| compound | space group | system | functional | ionization energy [eV] |
|---|---|---|---|---|
| SnPt2S2Se4 | C2/m | sheet, 2 layers | optB88-vdW | 5.85 |
| CsO3Br | R3m | (11-20) surface, 6.4 Å film | MS1 | 6.50 |